{"compound": "PbTe", "space_group": "Fm-3m", "system": "Sb substituting for Te, 1 in 16", "method": "LDA", "remark": "doubtful", "substitution energy [eV]": 1.09}